DFT results

## Cd₃BeS₄ (space group I-42m), +2% [110] uniaxial strain, lateral dimensions fixed
HSE06 results
mean nearest-neighbour distance: 2.301 Å
distance from sulfur to the closest atom in its first coordination shell: 2.142 Å
maximum distance from S to its first-shell neighbors: 2.155 Å

## RuFeZn4 (space group Pmmm)
r2SCAN results
density of states within about 0.2 eV of the Fermi energy: 0.422 states/eV per atom
degree of spin polarisation around E_F: -13.72 %
largest atomic spin magnetic moment: 2.571 Bohr magnetons

## Al₃Co₆Y₂B (space group P-6m2), uniaxial [0001] strain of -1%
r2SCAN results
remark: doubtful
cell volume per atom: 13.7 Å3/atom

## CaGeSe2 (space group Fd-3m)
WC results
theoretical lowest direct bandgap: 1.732 eV